Computed values

| Crystal | Space group | Case | Functional | Calculated lowest direct bandgap [eV] |
|---|---|---|---|---|
| Li3ClI2 | Imm2, #44 | (1 0 0) surface, 8.6 Å slab | revTPSS | 4.892 |
| RhBaO6I | P312, #149 | (11-20) surface, 10.5 Å slab | r2SCAN | 1.023 |
| RbKSe5 | Cm | (010) surface, 8.4 Å film | HLE16 | 1.213 |
| K2CsAsO4 | I-42m, #121 | (1 0 0) surface, 6.4 Å slab | HSE03 | 4.111 |